Calculated properties

DFT-LDA run on ordered W₀.₅Mo₀.₅Se₂, atomically thin sheet finished: electron affinity (EA) = 3.90 eV
DFT (PBE) run on W₃VS₈ (Pmm2, #25), uniaxial strain ε = +1.6% along [100] finished: density of electronic states g(E) within roughly 0.4 eV on either side of the Fermi level = 0.234 states/eV per atom
DFT-LDA run on Co₅Pt₃SiGe₃ (P3m1, #156) finished: density of electronic states g(E) within roughly 0.4 eV on either side of the Fermi level = 0.820 states/eV per atom, spin polarisation near the Fermi level = -11.77 %, largest local spin magnetic moment μ_spin = 0.512 μB
PET-OMat-S (machine-learned potential) run on Co₇Sn₄ (P6̄m2, #187) finished: cell volume per atom = 14.7 A^3/atom
DFT (PBE) run on ordered Hf₀.₅Zr₀.₅NiSn (R3m, #160), uniaxial strain ε = -1% along [0001] finished: cell volume per atom = 19.2 A^3/atom
LCBOP (force field) run on hexagonal diamond (carbon), +2% (0001) biaxial strain, out-of-plane dimension fixed (remark: without LO-TO splitting) finished: highest-frequency Γ mode without LO–TO splitting = 1280 cm-1 [experiment: unstrained C (diamond, Fd-3m): highest zone-centre phonon = 1332 cm⁻¹ (single crystal, Raman)]
DFT (PBE) run on TiTaNbC₃ (P3m1, #156) finished: cell length a = 3.139 Å, c = 7.668 Å, calculated density = 9.080 g/cm^3, ⟨dNN⟩ = 2.209 Å
DFT (PBEsol) run on PdMnSi (P6̄2m, #189), using the NbMnSi cell parameters finished: ⟨dNN⟩ = 2.424 Å, average Pd-site bond length (11 nearest neighbors) = 2.703 Å